Simulation summary

O_i in a-In-Ga-Zn-O (In:Ga:Zn = 5:1:3), Fermi level at the conduction band edge, relative to ½O2 | HSE06 (remark: a learned potential made the glass; not checked against measurements, and a related check on crystals missed) | site-to-site standard deviation of the formation energy in charge state -2: 0.38 eV
H_i in a-In-W-Zn-O (In:W:Zn = 3:1:2), Fermi level at the conduction band edge, relative to ½H2 | DD-PBE0 (remark: a learned potential made the glass; not checked against measurements; single trapped electrons weren't searched, and may be lower in hybrids) | site-to-site standard deviation of the formation energy in charge state +1: 0.20 eV | site-to-site standard deviation of the formation energy in charge state -1: 0.49 eV | intersite standard deviation of the energy of formation at charge -1 (hydride centres only at charge -1): 0.40 eV